Simulation summary

Nb<sub>4</sub>TiS<sub>8</sub> (No. 194) by DFT (r2SCAN) → electric field gradient V<sub>zz</sub> at Ti -3.76 ×10²¹ V/m², asymmetry parameter of the electric field gradient at Ti 0.01, absolute value of eQV_zz/h at the titanium nucleus 22.4 MHz, highest nuclear quadrupole resonance frequency of titanium 4.81 MHz
OsSc<sub>4</sub>Cl<sub>4</sub> (No. 15) by DFT (r2SCAN) → distance between the nearest scandium and chlorine atoms 2.68 Å, distance between the nearest scandium and osmium atoms 2.70 Å
TiNi<sub>3</sub>Te<sub>4</sub> (No. 215) by DFT (r2SCAN) → ε<sub>2</sub>^inter(3 eV) 10, ε<sub>2</sub>^inter(5 eV) 8.0
HfK<sub>4</sub>O<sub>4</sub> (No. 2) by r2SCAN shifted to the HSE06 gap → threshold energy for direct absorption of 1 per micrometer 4.95 eV, calculated onset–gap separation (E<sub>onset</sub> − E<sub>gap</sub>) 0.59 eV, threshold energy for direct absorption of 10 per micrometer 5.91 eV, coefficient of direct absorption for 589 nm light 0.00 per μm, ideal solar cell efficiency η (thickness L = 0.5 μm, direct absorption) 0.0 %
PdKPSe<sub>4</sub> (No. 140) by r2SCAN + SOC → spin-orbit-induced spin splitting in the valence band 0.00 meV, valence-band spin-splitting strength α<sub>v</sub> 0.00 eV Å, energy separation of the spin-split conduction bands 0.00 meV, conduction-band spin-splitting coefficient α 0.00 eV Å
Ta<sub>3</sub>Ti<sub>2</sub>Ge<sub>3</sub> (No. 193) by DFT (r2SCAN) → absorption cross section per unit volume of a small sphere in water from 400 to 700 nm 12 μm²/μm³, absorption cross section per unit volume of a small sphere in water from 700 to 1350 nm 5.2 μm²/μm³
Li2CoMnCl6 (R3) by r2SCAN+U → saturation magnetisation μ_0M_s 0.12 T
Li2PdH4 (I4/mmm) by DFT (r2SCAN) → distance between the nearest palladium and hydrogen atoms 1.63 Å, distance between the nearest lithium and hydrogen atoms 2.22 Å
Al<sub>4</sub>RuFe<sub>3</sub> (No. 123) by DFT (r2SCAN) → magnetic moment 0.0 μB/atom
AgIrSr<sub>3</sub> (No. 12) by DFT (r2SCAN) → saturation magnetisation μ_0M_s 0.014 T, spin polarization at the Fermi level 4 %
Ag<sub>2</sub>Ir<sub>2</sub>Y<sub>5</sub> (No. 64) by DFT (r2SCAN) → width of the hyperbolic region 0.00 eV, mean interband ε″ (800–2500 nm) 36
Au<sub>3</sub>Pd<sub>12</sub>Co (No. 123) by DFT (r2SCAN) → distance between the nearest cobalt and palladium atoms 2.70 Å, Pd–Pd nearest-neighbor distance 2.70 Å, distance between the nearest palladium and gold atoms 2.78 Å